First-principles data

| Formula | Symmetry | Case | Method | Remark | Result |
|---|---|---|---|---|---|
| ordered Ta0.5Nb0.5C | R-3m | (10-14) surface | RPBE | - | adsorption energy of N by RPBE 0.22 eV |
| Ho6RhSb2 | P-62m | - | r2SCAN+rVV10 | - | volume 26 Å³ per atom |
| Nb6RuPd | Pm-3 | (221) surface | r2SCAN | - | work function 3.8 eV |
| SrZnO2 | Pnma | lithium in an interstitial position (Li(i)) | r2SCAN | - | volume that one added Li atom takes up 14.1 Å³; change of the cell's net moment with one Li atom added 0.00 μB |
| Zn3(AsO4)2 | P21/c | - | r2SCAN+rVV10 | - | formation energy -1.6 eV per atom |
| Cd2GeAs4 | Pnma | fluorine in an interstitial position (F(i)) | a hydrogen-like model (on r2SCAN's band mass) | a hydrogen-like estimate | defect's acceptor level, above the valence-band top 0.02 eV; defect's deepest level, from the nearer band edge 0.02 eV |
| L21 Ni2HfAl | - | - | PBEsol | - | volume 14 Å³ per atom |
| LiGaGe-type LiZnSb | - | - | r2SCAN | - | net magnetic moment 0.0 μB per atom |
| Lu4AlN3 | P63/mmc | - | r2SCAN | - | shear modulus 102 GPa; Young's modulus 244 GPa |
| CdBe2Se3 | Cmc21 | - | HSE06 | - | calculated band gap 3.4 eV |
| NiIrO4 | Cmmm | - | r2SCAN+U | - | calculated band gap 0.0 eV |
| MgAuIn | P-62m | (10-11) surface | r2SCAN+rVV10 | - | surface energy 0.9 J/m² |